Computed values

compound  space group  functional  θ$_D$^el [K]
monoclinic silver lead chloride (Ag$_2$PbCl$_4$)  C2/m  WC  122.1